Computed values

r2SCAN run on InGaZnO₄ (space group R3m) with 6.25% Sc substitution on the In sublattice (7.7×10²⁰ cm⁻³), crystal with separate Ga and Zn layers, neutral dopants in a periodic supercell, undoped r2SCAN lattice parameters, without SOC (remark: not checked against measurements) finished: mean energy of the Sc d level in the conduction band (above the valence band edge) = 4.99 eV, bottom of the Sc d level in the conduction band (above the valence band edge) = 4.80 eV, top of the Sc d level in the conduction band (above the valence band edge) = 5.19 eV, filling of the Sc d level in the conduction band = 0.0 %, share on Sc of the Sc d level in the conduction band = 59 %
TASK on r2SCAN geometries run on β-Ga2O3 (C2/m) with Sc on 4.17% of the Ga sites (1.6×10²¹ cm⁻³), periodic array of neutral dopants, site beside 6 O, at the undoped r2SCAN lattice, site symmetry m, no spin-orbit coupling (remark: not checked against measurements) finished: mean energy of the Sc d level in the conduction band (above the valence band edge) = 6.63 eV, bottom of the Sc d level in the conduction band (above the valence band edge) = 6.33 eV, top of the Sc d level in the conduction band (above the valence band edge) = 6.89 eV, filling of the Sc d level in the conduction band = 0.0 %, share on Sc of the Sc d level in the conduction band = 72 %